Calculated properties

| crystal | space group | system | method | remark | E_surf [J m⁻²] |
|---|---|---|---|---|---|
| Ti5Si | R32 | (10-10) surface, 8.6 Å film | MACE-MPA-0 (machine-learned potential) | - | 1.82 |
| CdInSbSe (11-20) surface | #160 | 9.0 Å film | DFT-PBEsol | - | 0.33 |
| Mn5Fe2 (001) surface | #15 | 12.5 Å film | MEAM (force field) | - | 1.83 |
| La2Rh2Pd (100) surface | #127 | 3.7 Å film | hybrid DFT (HSE06) | doubtful: it includes the strain energy of another functional's geometry | 1.04 |
| SrMgGe (001) surface | #62 | 12.7 Å film | PET-MAD-S 1.6 (machine-learned potential) | - | 0.79 |
| NpAsTe (100) surface | #129 | 10.1 Å film | MACE-MPA-0 (machine-learned potential) | - | 0.90 |
| Pt2GaSi (001) surface | #11 | 6.2 Å film | WC | doubtful: it includes the strain energy of another functional's geometry | 1.50 |
| MgCu5 | R32 | (10-10) surface, 5.2 Å film | hybrid DFT (HSE06) | doubtful: it includes the strain energy of another functional's geometry | 1.35 |